First-principles data

formula & space group & case & theory & remark & result & experiment \\
\hline
W2MoN3 & Cm & - & r2SCAN meta-GGA & - & lattice parameter along the a axis 7.566 Å; unit-cell edge length b 2.861 Å; unit cell dimension c 5.733 Å & - \\
L11 AgSbTe2 & - & neutral tellurium-on-silver antisite defect (Te_Ag), pure-element reservoirs, 28-atom supercell & PET-OMat-S (machine-learned potential) & - & defect formation energy 0.45 eV & - \\
RuIrNiCu & Pmm2 & (110) surface plane, 4.4 Å thick film & DFT-LDA & - & WF 5.34 eV & - \\
TiRuTe & F-43m & (110) surface plane, 6.4 Å thick film & r2SCAN meta-GGA & - & ionization potential 4.04 eV & - \\
Hf4Co7Ge6 & Im-3m & - & DFT (PBEsol) & - & lattice parameter along the a axis 7.739 Å & - \\
SnGe & P-3m1 & (10-10) surface plane, 7.4 Å slab, dangling bonds saturated with H & r2SCAN meta-GGA & doubtful: so small a gap may close between the k-points & calculated Eg 0.09 eV & - \\
GeSe & - & 2D sheet & DFT-LDA & - & harmonic average of the effective mass of holes over crystal directions 0.118 mₑ & - \\
ZrO2 & P4_2/nmc & neutral zirconium monovacancy (V_Zr), simulation box of 24 atoms & DFT (PBEsol) & - & calculated widest DOS gap near the Fermi level EF 3.255 eV; calculated E_LUMO − E_HOMO 0.170 eV & undoped ZrO2 (tetragonal, P42/nmc): band gap = 5.8 eV \\
Cu3Al & Pmmm & neutral copper monovacancy (V_Cu) (next to 4 Al and 8 Cu), 32-atom cell, Al-rich growth conditions & r2SCAN meta-GGA & - & defect formation energy 0.77 eV & - \\
Sc6TaNbO14 & C2 & - & r2SCAN meta-GGA & - & enthalpy of formation -3.56 eV/atom & - \\
WMoSe4 & P-6m2 & neutral Mo vacancy, under +0.75% of biaxial strain in the (0001) plane, 24-atom cell, from the pure elements & PBE+D3(BJ) & - & defect formation energy 5.31 eV & - \\
BiSb3Se3Te3 & - & 2D sheet & r2SCAN+D4 & - & calculated widest DOS gap near the Fermi level EF 0.861 eV; calculated E_LUMO − E_HOMO 0.861 eV & - \\